DFT results

At the PET-OMat-S (machine-learned potential) level, Hf2CuZn6 (P-3m1) (remark: without LO-TO splitting) shows a highest phonon wavenumber at q = 0 (without LO–TO splitting) of 267 cm-1.

At the DFT (PBEsol) level, a substitutional Pt impurity at the Cu site in stannite-type Cu2ZnGeTe4 (1 in 10) shows a ΔE_sub of 0.51 eV.

According to DFT (r2SCAN), a substitutional In impurity at the Cd site (next to 4 Te) in Cd3Hg2STe4 (P1) (1 in 9) has an a-axis length of 4.544 Å, a b lattice parameter of 6.435 Å, a unit-cell parameter c of 12.13 Å, a ⟨d_NN⟩ (dopant site, 4-fold coordination) of 2.841 Å and a volume change per atom of 1.248 %.

According to WC, the (010) surface of Rb2Se5 (C2/m) (17.0 Å film) has a surface formation energy of 0.29 J m-2.

According to PET-OMat-S (machine-learned potential), the (101) surface of Ti5Te4 (I4/m) (3.4 Å film) has a surface formation energy of 0.98 J m-2.

At the hybrid DFT (HSE06) level, the (010) surface of TiV2C2 (Immm) (6.0 Å film) shows a work function Φ of 3.83 eV.

According to hybrid DFT (HSE06), Cs2K2SnGeF12 (C2) has an atomic volume of 22.5 Å3/atom.

At the optB88-vdW level, the (001) surface of Y2Ge3 (Immm) (8.3 Å film) shows a D(E) averaged from about 0.2 eV below to about 0.2 eV above E_F of 0.583 states/eV per atom.

As measured, undoped SiO2 (amorphous, fused silica) has a band gap of 9.0 eV (298 K). At the hybrid DFT (HSE06) level, a substitutional vanadium impurity at the Si site (site 1 of 2) in SiO2 (C2/c) (4.17% V) shows a calculated largest energy gap near the Fermi level of 3.002 eV, a calculated electronic gap between occupied and empty levels of 3.002 eV, a total magnetization of the cell of 1 Bohr magnetons and a largest single-site spin moment (m_max) of 0.784 Bohr magnetons.

At the DFT (r2SCAN) level, neutral N in an interstitial position in SrMg6Al2 (P4/mmm) (72-atom cell) shows a largest host-atom relaxation distance of 0.194 Å.

At the rev-vdW-DF2 level, a neutral vacant Cu site in Pd3AgCu2 (P4/mmm) (24-atom cell, from the pure elements) (remark: doubtful: it includes the strain energy of another functional's geometry) shows an E_form of 1.41 eV.

According to DFT (r2SCAN), a Cu substitutional (12-fold site) in W (Pm-3n) (1 in 32) has an a-axis length of 5.038 Å, a ⟨d_NN⟩ (dopant site, 12-fold coordination) of 2.792 Å and a volume change per atom of -0.965 %.

At the MACE-MPA-0 (machine-learned potential) level, the (10-10) surface of WTiC2 (P31m) (14.8 Å film) shows a surface formation energy of 1.59 J m-2.

At the DFT (r2SCAN) level, Sr3Ca2Al5Sn (P-6m2) shows a D(E) averaged from about 0.4 eV below to about 0.4 eV above E_F of 0.397 states/eV per atom.

According to SOGGA, the (110) surface of Ti3Cu (P4/mmm) (4.0 Å film) has a work function Φ of 4.03 eV.

According to DFT (PBEsol), TiAgIn (P63/mmc) has a lowest zone-center optical phonon frequency (negative if imaginary) of 51.09 cm-1.